formula	symmetry	functional	average electron effective mass [m₀]
Cd3HgZnS5	Cm	DFT-PBEsol	0.09